Simulation summary

Task: estimate the r²SCAN result for tetragonal Sn2Sc6B3 in I4/mmm, No. 139.
Answer: shear modulus 36 GPa and modulus of elasticity 95 GPa

Q: What does r²SCAN give for tetragonal ZnCu2Ni in I-4m2, No. 119?
A: The shear modulus is 64 GPa and the modulus of elasticity is 170 GPa.

Task: estimate the r²SCAN result for hexagonal GaCuHf in P63/mmc, No. 194.
Answer: shear modulus 80 GPa and modulus of elasticity 202 GPa

Task: estimate the r²SCAN result for cubic perovskite PaKO3.
Answer: shear modulus 68 GPa and modulus of elasticity 176 GPa

Q: What does r²SCAN give for hexagonal SnAuCe in P63mc, No. 186?
A: The shear modulus is 42 GPa and the modulus of elasticity is 107 GPa.

Q: What does r²SCAN give for orthorhombic SnAu3 in Pmmn, No. 59?
A: The shear modulus is 8 GPa and the modulus of elasticity is 24 GPa.

Q: What does r²SCAN give for tetragonal IrLaGe in I41md, No. 109?
A: The shear modulus is 28 GPa and the modulus of elasticity is 77 GPa.

Q: What does r²SCAN+rVV10 give for hexagonal Mg2K2TeO6 in P63/mcm, No. 193?
A: The shear modulus is 45 GPa and the modulus of elasticity is 114 GPa.

Task: estimate the r²SCAN result for NaMgAlO3 in C2/m.
Answer: shear modulus 118.2 GPa and modulus of elasticity 283 GPa

Q: What does r²SCAN+rVV10 give for tetragonal InTlP2 in P-421m, No. 113?
A: The shear modulus is 12 GPa and the modulus of elasticity is 32.4 GPa.

Task: estimate the PBE result for MgAg2Zn in Fm-3m.
Answer: shear modulus 24 GPa and modulus of elasticity 65 GPa

Q: What does PBE give for monoclinic SnMnMo3V5 in Cm, No. 8?
A: The shear modulus is 81 GPa and the modulus of elasticity is 214 GPa.

Task: estimate the r²SCAN+rVV10 result for monoclinic U2O3Cl4 in C2/m, No. 12.
Answer: shear modulus 18 GPa and modulus of elasticity 48 GPa

Q: What does r²SCAN+rVV10 give for Rb2AuSb in Cmcm?
A: The shear modulus is 7 GPa and the modulus of elasticity is 19 GPa.

Task: estimate the r²SCAN result for trigonal Th3O4NH in P3m1, No. 156.
Answer: shear modulus 85 GPa and modulus of elasticity 221 GPa

Q: What does r²SCAN+rVV10 give for monoclinic Nb9O18I10 in C2/m, No. 12?
A: The shear modulus is 14 GPa and the modulus of elasticity is 34 GPa.

Task: estimate the r²SCAN result for orthorhombic RePa in Cmcm, No. 63.
Answer: shear modulus 38 GPa and modulus of elasticity 105 GPa

Task: estimate the PBE result for cubic Cu4Zr3Mg in Im-3m, No. 229.
Answer: shear modulus 41 GPa and modulus of elasticity 109 GPa

Task: estimate the r²SCAN result for orthorhombic ReVB2 in Amm2, No. 38.
Answer: shear modulus 220 GPa and modulus of elasticity 543 GPa

Task: estimate the r²SCAN result for rhombohedral NbLiB3 in R-3m, No. 166.
Answer: shear modulus 59 GPa and modulus of elasticity 142 GPa

Task: estimate the r²SCAN result for rock-salt lanthanum monotelluride in Fm-3m, No. 225.
Answer: shear modulus 23 GPa and modulus of elasticity 62 GPa

Task: estimate the r²SCAN result for hexagonal CuPt2B2 in P63/mmc, No. 194.
Answer: shear modulus 59 GPa and modulus of elasticity 163 GPa

Q: What does r²SCAN give for hexagonal La2O2S in P-3m1?
A: The shear modulus is 53 GPa and the modulus of elasticity is 135 GPa.

Task: estimate the r²SCAN result for tetragonal ScZnRbF6 in P4/nmm, No. 129.
Answer: shear modulus 29 GPa and modulus of elasticity 78 GPa